DFT results

## TiMo(010) slab [No. 65], 11.7 Å film
PBE results
surface energy σ: 2.1 J/m²

## ZnGePAs [R3m], (11-20) surface, 4.0 Å film
WC results
remark: doubtful: it includes the strain energy of another functional's geometry
surface energy σ: 0.5 J/m²

## MgZnO2 [Cm], (010) surface, 8.2 Å film
PBE+D3 results
remark: doubtful: it includes the strain energy of another functional's geometry
surface energy σ: 1.5 J/m²

## Cu(110) slab [No. 225], 13.9 Å film
EAM (force field) results
surface energy σ: 1.5 J/m²
experiment: Cu (Fm-3m): mean surface energy 1.65 J/m²

## β-Si3N4(0001) slab, 5.8 Å film
PBE results
remark: doubtful: it includes the strain energy of another functional's geometry
surface energy σ: 2.6 J/m²
experiment: Si3N4 (phase not stated): mean surface energy 1.8 J/m² (clean powder)

## TaSiC2(11-20) slab [No. 186], 8.0 Å film
PBEsol results
surface energy σ: 2.1 J/m²

## ordered AlP0.6As0.4(11-20) slab [No. 160], 7.9 Å film
r2SCAN results
remark: doubtful: it includes the strain energy of another functional's geometry
surface energy σ: 0.9 J/m²

## dhcp Au(0001) slab, 7.2 Å film
PBEsol results
surface energy σ: 0.9 J/m²
experiment: Au (Fm-3m): mean surface energy 1.41 J/m² (near melting point)

## hexagonal ReB2(10-10) slab [No. 194], 7.6 Å film
PBE results
surface energy σ: 3.2 J/m²

## W2Mo5(0001) slab [No. 166], 12.7 Å film
EAM (force field) results
surface energy σ: 2.7 J/m²

## ZrN(10-10) slab [No. 194], 8.2 Å film
PBEsol results
surface energy σ: 2.4 J/m²

## IrPtSi2(001) slab [No. 11], 18.3 Å film
optB86b-vdW results
remark: doubtful: it includes the strain energy of another functional's geometry
surface energy σ: 2.2 J/m²